First-principles data

With PBEsol, we obtain for the (100) surface of NbPd2 (I4/mmm) (5.0 Å film) a mean density of states in a window of roughly ±0.2 eV centred on E_F of 0.748 states/eV per atom.
Calculations on the hexagonal Mg3Ir2PdIn3 (10-10) surface (P-62m, hexagonal) (19.9-Å-thick slab) with r2SCAN+SOC yield a mean density of states in a window of roughly ±0.2 eV centred on E_F of 0.409 states/eV per atom.